Calculated properties

formula  symmetry  system  functional  remark  result
α-Al2O3  R-3c  F on O's site next to a vacancy of Al, charge 0, spin 1, about C1 symmetry, nucleus: O with 4 Al at 1.86 to 2.07 Å, 2.29 Å from the atom with the most spin  r2SCAN on HSE06 geometries  in a test radical the isotropic part was over 25% off the all-electron value  isotropic part of the ¹⁷O hyperfine tensor -19.0 MHz; A_dip(¹⁷O) (A∥ = A_iso + 2A_dip) -12.7 MHz
HCl adsorbed on chlorinated rutile TiO2(110), with 2.6 terminal Cl and 2.6 bridging Cl per nm²  -  coverage 0.87 per nm², intact  rev-vdW-DF2//r2SCAN+rVV10  not checked against measurements; depends on the slab's thickness  energy of adsorption, negative when adsorption is favorable -0.56 eV
gas-phase dissociative ionization e⁻ + n-C4F9 → n-C3F7⁺ + CF2 + 2 e⁻  -  parent molecule: nonafluorobutyl radical  ωB97M-V//ωB97X-D3(BJ)  not checked against measurements  thermodynamic threshold energy at 0 K 11.19 eV
a shorted capacitor of wurtzite ZnO (0001) between Ru(0001) electrodes  -  8 cation planes thick, hcp Ru strained to fit the film, abrupt single-domain model, planes counted from the interface that the polarization points away from  r2SCAN+rVV10  not checked against measurements  out-of-plane polar cation–anion displacement in cation layer 7 0.65 angstrom; out-of-plane polar cation–anion displacement in cation layer 8 0.72 angstrom
amorphous Si4O5N2  -  reaction Si-O + H2O → Si-OH + H-O of one molecule with one Si-O bond, at one 1.65 Å bond picked for a low transition state, with the attacked Si bonded to 2 O and 2 N, and the leaving O to 2 Si at an angle of 91° to the bond, before the molecule comes  r2SCAN+rVV10  a learned potential made the glass  atoms-in-molecules (AIM) charge on the Si undergoing attack 3.13 e; Bader charge of the leaving oxygen -1.62 e
unpassivated Ru(0001) surface  -  reaction Br* + H* → HBr (ligand's removal by adsorbed hydrogen; following HBr → Br* + H*), surface supercell of 1.01 nm²  transition-state theory on rev-vdW-DF2//r2SCAN+rVV10  not checked against measurements; the products lie above the transition state  log k (base 10, s⁻¹), 100 °C -15.7; log k (base 10, s⁻¹), 200 °C -9.3; log k (base 10, s⁻¹), 300 °C -5.1; log k (base 10, s⁻¹), 400 °C -2.2
heavily tin-doped GaAs (F-43m, 1.4×10²¹ dopant atoms/cm³ on 6.25% of the gallium sites)  -  neutral dopants in a periodic supercell, undoped r2SCAN lattice parameters, without SOC  HSE06 on r2SCAN geometries  not checked against measurements; the Fermi level is uncertain; the sampled k-points may miss some valleys  penetration of the Fermi level into the conduction band 0.808 eV
amorphous WO₃ with 4.1 × 10¹⁴ OH/cm² (model of W native oxide)  -  reaction O-H* + MoO2(acac)2 → O-MoO(OH)(acac)2* (MoO2(acac)2 = bis(acetylacetonato)dioxomolybdenum), lateral cell area 1.46 nm², under 10 Pa of gas  transition-state theory on rev-vdW-DF2//r2SCAN+rVV10  this method missed its lab check on sticking probabilities; a lower path may exist; one patch of a glass that a learned potential made; the product can fall back, so it assumes a further step that takes 1 s; with estimated vibrations  common logarithm of the net per-site reaction rate in s⁻¹ at 150 °C, competition from other reactions ignored -11.7; common logarithm of the net per-site reaction rate in s⁻¹ at 250 °C, competition from other reactions ignored -12.8; common logarithm of the net per-site reaction rate in s⁻¹ at 350 °C, competition from other reactions ignored -13.6; common logarithm of the net per-site reaction rate in s⁻¹ at 450 °C, competition from other reactions ignored -14.2
Ru-Al compound RuAl  Pm3̄m  point defect Ruᵢ  RPBE + dilute-defect thermodynamics  not checked against measurements; a host atom left its site as it relaxed; may not be converged with the cell's size  effective energy of formation of the defect at low temperature, stoichiometric crystal 5.24 eV
non-crystalline SiO₂ with 1 mol of OH per 6 mol of Si (simulation cell Si₃₆O₇₅H₆)  -  one Ne atom, energetically preferred site in one glass model, centered 3.15 Å from the nearest atom of the unperturbed network, closest approach Ne–O at 3.15 Å  PBE0-D3(BJ) on r2SCAN+rVV10 geometries  not checked against measurements; the glass is a bond-switching model  gas insertion energy E_ins (w.r.t. the free gas, negative for binding) -0.09 eV
clean Cu(100) single-crystal surface  -  ordered monolayer of the carboxylic acid C19H38O2 (R-COOH → RCOO* + ½ H2, R = octadecyl), areal density 4.51 nm⁻², 2-molecule supercell  rev-vdW-DF2  this kind of calculation missed its lab check; such tilts were far too large  average chain tilt angle with respect to the surface normal 35.5 deg
HfO₂/SiO₂ on strained Si₀.₅Ge₀.₅(001) lattice-matched in plane to Si  -  Si atom (bonded to 1 O at 1.64 Å and 3 Si at 2.32 to 2.43 Å; 0.6 Å into the Si0.5Ge0.5 from the Si0.5Ge0.5/SiO2 interface at the channel's lower face) in a stack  r2SCAN ΔSCF on HSE06 geometries  atoms' shifts narrowly missed their lab check; one small model of the interface; the alloy is an ordered stand-in; the frozen core made Si's shifts 12% too large in test molecules  Si 2p chemical shift from the average binding energy in the bulk-like region of the Si₀.₅Ge₀.₅ 0.88 eV
Si(111) surface with each outermost Si atom capped by one H atom  -  surface Si atom (bonded to 3 Si, and to O of the adsorbate; level with the adsorbate-free surface's top heavy atom) beside reacted acetylacetone (enol) (turned into C5H9O2 (with H from the slab, on Si)), surface coverage 0.87 nm⁻²  PBEsol ΔSCF on r2SCAN+rVV10 geometries  other products may be lower  Si 2p3/2 XPS binding energy referred to the vacuum level of the surface before adsorption and calibrated to a single measured peak 104.83 eV; Si 2p3/2 core-level shift with respect to the substrate line 0.71 eV
SiH₂I₂* → SiHI₂* + H* step on the Si-terminated IrSi(011) slab (axes b < a < c)  -  -  harmonic transition-state theory on rev-vdW-DF2  this method missed its lab check on barriers; it probably has a faster way to split  log10(k_1/s⁻¹), forward step, T = 200 °C 12.3; log10(k_1/s⁻¹), forward step, T = 300 °C 12.3; log10(k_1/s⁻¹), forward step, T = 400 °C 12.3; log10 of the reverse reaction rate per site in s⁻¹ at unit coverages and 300 °C -2.6; log10 γ at 300 °C, γ = reaction probability per gas-surface collision 0.0
Si–N bond cleavage by aqueous OH⁻ in the silicon nitride cluster model SiF₃-NHSi(OH)₃  -  3 additional explicit water molecules, 1 M etchant, associative pathway, not the lowest path found  ωB97M-V/C-PCM//B3LYP-D4  this method missed its lab check; ωB97M-V's Si-N barriers are far below those from measured etch rates  Gibbs free energy of activation ΔG‡ at 25 °C for the greatest climb from the reactants or any previously reached minimum 73.1 kJ mol⁻¹
rutile SnO₂  -  point defect Al_{Sn}, charge +1, spin 1, about C1 symmetry, nucleus: Sn with 6 O at 2.02 to 2.24 Å, 2.24 Å from the atom with the most spin  HSE  the isotropic part lacks core polarization  principal ¹¹⁹Sn hyperfine coupling constant of smallest magnitude 45.6 MHz; ¹¹⁹Sn hyperfine A-tensor eigenvalue with the second-largest absolute value 48.0 MHz; A(¹¹⁹Sn) principal value (largest in magnitude) 55.2 MHz
bare Mo(110)  -  reaction Hf(NMe2)4 → C8H23HfN4* + H* (by C-H scission; Hf(NMe2)4 = tetrakis(dimethylamido)hafnium) at a full inhibitor layer of (dimethylamino)trimethylsilane (bound by SiMe3(NMe2) → SiC5H14N* + ½ H2; 2.0 per nm²), 1.54 nm² cell, gas at 10 Pa  transition-state theory on rev-vdW-DF2//r2SCAN+rVV10  not checked against measurements; an unconfirmed saddle; assumes that the H is carried off; the inhibitors move aside, over an unknown barrier; with estimated vibrations  common logarithm of the net per-site reaction rate in s⁻¹ at 150 °C, competition from other reactions ignored -12.1; common logarithm of the net per-site reaction rate in s⁻¹ at 250 °C, competition from other reactions ignored -11.0; common logarithm of the net per-site reaction rate in s⁻¹ at 350 °C, competition from other reactions ignored -10.2
methylated a-SiO₂ (SiOCH model) with 2.8 Si-CH₃ and 1.4 OH per nm²  -  reaction [C2H3O2]* + Ru(acac)3 → acac* + [C2H3O2]Ru(acac)2 (Ru(acac)3 = tris(acetylacetonato)ruthenium) at a full inhibitor layer of acetic acid (bound by AcOH + OH* → C2H3O2* + H2O; 0.7 per nm²), lateral cell area 1.45 nm², under 10 Pa of gas  transition-state theory on optB88-vdW//r2SCAN+rVV10  not checked against measurements; a higher saddle may lie on the way; an unconfirmed saddle; crowded by its periodic images; one patch of a glass that a learned potential made; the slab may have a lower form; with estimated vibrations  log10(k/s⁻¹) from the adsorbed state at 250 °C -14.0
TiCl₃ adsorbate on γ-phase TiAl(110) with Al termination  -  -  rev-vdW-DF2  -  change in zero-point energy upon adsorption 0.02 eV; adsorbate net charge from Bader charge analysis -1.11 e; work-function difference between the surface with and without the adsorbate, one adsorbate per 1.37 nm² 0.32 eV; highest harmonic wavenumber of the adsorbate 341 cm⁻¹
gaseous W(CO)5(NH3)  -  -  PBE0-D3(BJ)  -  dipole moment 6.66 D; highest occupied molecular orbital (HOMO) energy -6.26 eV; theoretical ΔE_HOMO-LUMO 4.15 eV; ZPE 212.3 kJ mol⁻¹; S°_298 493 J/(mol K); harmonic wavenumber of the strongest infrared band 2043 cm⁻¹
wurtzite AlN  P63mc  Ni on Al's site, in its lowest form at each charge  HSE  not checked against measurements  change in defect formation energy at -1.5% volumetric strain under hydrostatic deformation, charge state -1, Fermi level at the VBM 75 meV; change in defect formation energy at +1.5% volumetric strain under hydrostatic deformation, charge state -1, Fermi level at the VBM -76 meV; strain-induced shift in formation energy under -2% in-plane biaxial strain on (001), q = -1, E_F = E_VBM 347 meV; strain-induced shift in formation energy under +2% in-plane biaxial strain on (001), q = -1, E_F = E_VBM -386 meV; change in defect formation energy at -1% strain under uniaxial stress along [100] for charge state -1, most favorable orientation, Fermi level at the VBM 54 meV; change in defect formation energy at +1% strain under uniaxial stress along [100] for charge state -1, most favorable orientation, Fermi level at the VBM -85 meV
wurtzite GaN  -  point defect Moᵢ, spin-polarized, total moment 2 μB at charge state +4 and 3 μB at charge state +3, not the lowest-energy structure but a metastable one at charge state +4  r²SCAN  one charge would lose its carrier to a band; this method missed its lab check  E(3+/4+) - E_VBM -0.08 eV; E_CBM - E(3+/4+) 2.44 eV
lone tungsten (W) atom on free-standing pristine monolayer 1H-WSe₂, lattice stretched 2% in both in-plane directions  -  -  rev-vdW-DF2 on r2SCAN+rVV10 geometries  not checked against measurements; the top is a crossing of two electronic states; assumes that the spin changes freely; a lower state that displaces an atom of the sheet isn't counted  activation energy for penetration of the sheet from its lowest-energy site 3.00 eV
the aqueous cleavage of the Si-O bond of SiF-O at a corner of the cage Si4O6, whose other corners bear H (a cluster model of SiO2) by HF2⁻  -  3 further explicit waters, etchant at 1 mol/L, associative path  PBE0-D3(BJ)/SMD//B3LYP-D4  this method missed its lab check; in ωB97M-V/SMD it lies below a neighboring minimum, so is no barrier from that side  Gibbs free energy of TS3 (Si-O bond cleavage and H transfer) relative to the separated reactants at 25 °C -32.2 kJ mol⁻¹
amorphous InGaZnO₄ quenched at 270 K/ps  -  O atom (bonded to 1 In, 1 Ga and 2 Zn at 1.90 to 2.15 Å), pristine, quenched model 6  r²SCAN  such values missed their lab check; a learned potential made the glass  ¹⁷O NMR quadrupolar coupling parameter C_Q 4.17 MHz; quadrupolar asymmetry parameter η_Q 0.52
PH adsorbed on Si-terminated CoSi2(111)  -  -  rev-vdW-DF2  -  closest P(ads)–Co(surf) contact 2.36 angstrom; closest P(ads)–Si(surf) contact 2.37 angstrom; P-H bond length of the adsorbed species 1.44 angstrom
Sc(cyclo[CCHCHCHCH]) adsorbed on Al/Sc-terminated Al3Sc(111) precovered with 10.3 N per nm²  -  A = 1.16 nm²  rev-vdW-DF2  this method missed its lab check on clean surfaces; the surface itself rearranges; the layer rearranges into a higher form than its reference, and a lower one may exist; may include a further rebuilding of the surface  formation energy with Sc(s), CH₄(g) and H₂(g) as reference states 2.32 eV; change in E_ads with respect to the pristine surface (positive = less strongly bound) -1.81 eV
Ir  Fm3̄m  freestanding 0.39-nm-thick (100)-oriented thin film, 2-atomic-layer-thick film  PBEsol on rescaled r2SCAN geometries  the relaxation wasn't fully converged; functionals differ widely on its moments  electronic density of states at the Fermi energy, N(E_F) 2.13 states/(eV atom)
polar orthorhombic (Pca21) HfO2 with Sn on 6.25% of the cation sites  -  (001) film at +2% biaxial strain, one quasi-random Hf30Sn2O64 cell  r2SCAN+rVV10  -  effective coordination number of tin 6.0; mean bond length around Sn 2.099 angstrom; effective coordination number of hafnium 6.6; mean bond length around Hf 2.140 angstrom; effective coordination number of oxygen 3.3; mean bond length around O 2.138 angstrom
antipolar Pbca ZrO₂ (211) slab in vacuum (5 cation layers)  -  indices based on a 10.1 × 5.3 × 5.1 Å unit cell, -1.5% in-plane biaxial strain, no adsorbates  r2SCAN on r2SCAN+rVV10 geometries  not checked against measurements  surface energy (mean of both faces, relative to the equally strained crystal) 1.2 J/m²; formation energy from unstrained monoclinic (P21/c) bulk 386.6 meV per cation; energy of the bulk counterpart under the same strain above the strain-free bulk P21/c phase 65.3 meV per cation; absolute value of the vacuum-level discontinuity across the film 0.00 eV
gas-phase reaction Al(iPr-amd)(CH3)2 → Al(CH3)2 + iPr-amd  -  iPr-amd: N,N'-diisopropylacetamidinate  CCSD(T)//PBE0-D3(BJ)  not checked against measurements  ΔH_r(T = 298 K) 511.0 kJ mol⁻¹
reaction dmap* → CH3N(CH3)CH2CH(CH2)O* + H* on Al-terminated θ-CuAl2(001)  -  dmap: 1-dimethylamino-2-propoxide  harmonic transition-state theory on optB88-vdW//rev-vdW-DF2  the same calculation in rev-vdW-DF2 missed its lab check on barriers  log10(k_1/s⁻¹), forward step, T = 200 °C -2.9; log10(k_1/s⁻¹), forward step, T = 300 °C -0.1; log10(k_1/s⁻¹), forward step, T = 400 °C 1.9